Simulation summary

Compound	Symmetry	Case	Theory	Result
c-hafnium(IV) nitride	-	temperature: 300, bands: hse06, carriers: electrons, doping: 19	strained cells' levels (r²SCAN, without spin-orbit coupling)	deformation potential constant E1 for electrons 1.2 eV
PbSb2O6-type calcium metaantimonate	P-31m, No. 162	temperature: 300, carriers: electrons, doping: 19	r²SCAN	deformation potential constant E1 for electrons 6.0 eV; ε∞ (AMSET input) 3.4; low-frequency dielectric constant used as input to AMSET 8.9; effective polar-mode energy Epo 58 meV; input longitudinal modulus for the AMSET calculation 187 GPa
PdCuRbSe5	P21/m, No. 11	-	strained cells' levels (r²SCAN, without spin-orbit coupling)	deformation potential constant E1 for electrons 1.0 eV
Mg2SiO4	Fd-3m	temperature: 300, bands: hse06, carriers: electrons, doping: 19	strained cells' levels (r²SCAN, without spin-orbit coupling)	deformation potential constant E1 for electrons 8.4 eV